Computed values

When K₃I₂Br (space group P3̄m1) is calculated with AFQMC on cohesion (against r2SCAN), the AFQMC correction to E_coh is 0.10 eV atom⁻¹.

When Fe₄Ti₂O₉ (space group P1) is calculated with r2SCAN+U, the bulk modulus B is 191 GPa.

We ran DFT (r2SCAN) on HgCd₂ (space group I4/mmm) and found that its magnetic moment is 0.00 μB per atom.

We ran DFT (r2SCAN) on TmCrB₄ (space group Pbam) and found that its formation energy per atom is -0.75 eV atom⁻¹.

When Zn₂In₂O₅ (space group R3m) is calculated with DFT (r2SCAN), the bulk modulus B is 154 GPa.

We ran DFT (r2SCAN) on TmMn6InSn5 (space group P-6m2) (remark: 4f moments left out) and found that its largest local moment is 3.69 Bohr magnetons, its spontaneous magnetization is 0.00 T, its spin polarization ratio at the Fermi energy (absolute value) is 0.00 % and its FM stabilisation energy against the most favourable competing order is -12 meV per magnetic atom.

We ran hybrid DFT (HSE06) on HgZnTeS (space group R3m) and found that its computed band gap Eg is 0.60 eV.

We ran DFT (r2SCAN) on YHfF₇ (space group P2₁) and found that its magnetic moment is 0.00 μB per atom.